DFT results

[PBEsol on HSE06 geometries] diamond cubic silicon, hafnium at an interstitial site (Hfᵢ), charge state +2, S = 1, approximately C_3v symmetry (remark: the ground state is unsure): net spin on all the Hf atoms = 0.36 electrons, net spin on all the Si atoms = 1.64 electrons
[LAK + Boltzmann transport] Pmmn Cu3Al(100) under a thin melt-quenched Al2O3 layer, layer of 49 atoms per nm², mean of 2 samples, 92 Å² surface cell, with the a axis shorter than b (remark: the same calculation in r2SCAN missed its lab check on pure metals; a learned potential made the layer): diffuseness 1 - p of electron scattering (share of drift momentum lost, 0 if specular) = 0.708, added resistivity times thickness per surface of a thick film (averaged over current directions) = 12.51 μΩ cm nm, added resistivity times thickness per surface of a thick film (current along [001]) = 11.59 μΩ cm nm, added resistivity times thickness per surface of a thick film (current along [010]) = 13.44 μΩ cm nm